- Cl-covered Si(001)-2×1, reaction GeCl2(g) + Cl* → GeCl3* (insertion in a surface bond) at a surface Ge atom next to Ge, 2.36 nm² cell: r²SCAN+rVV10 d(Ge–Ge) at the TS (bond formed) 2.69 Å, transition-state interatomic distance of the Ge–Cl bond made in the reaction 2.45 Å, d(Ge–Cl) at the TS (bond cleaved) 2.54 Å, lower limit of the transition-state imaginary frequency 105 cm^-1